At the ωB97M-V/SMD//B3LYP-D4 level, the second transition state in the aqueous cleavage of the In-N bond of In(OH)F(H2O)-NHIn(OH)2(H2O) (a cluster model of InN) by H2O2 (keeping its O-O bond) (3 further explicit waters, etchant at 1 mol/L, a path on which the metal first binds the new group; at this point: In-N breaks and H transfer) shows a In-N Wiberg bond order (bond to the leaving group) of 0.11, an intrinsic atomic orbital charge on the central In of 1.58 e and an intrinsic atomic orbital charge on the leaving N of -1.02 e.